Computed values

Within DFT-r2SCAN, ordered K0.6Na0.4Br (No. 139) is found to have an average volume per atom of 32.5 Å3/atom. Within PET-OMat-S (machine-learned potential), Bi2Zn4CsAs (No. 123) (remark: without LO-TO splitting) is found to have a highest optical phonon frequency at Γ of 166 1/cm. HfZr2TiO8 (C222) (+1.5% biaxial strain in the (010) plane) was studied in MS2, where its calculated direct band gap equals 3.204 eV. SnCd2Pb2Se5 (No. 2) was studied in DFT-PBEsol, where its average volume per atom equals 25.5 Å3/atom.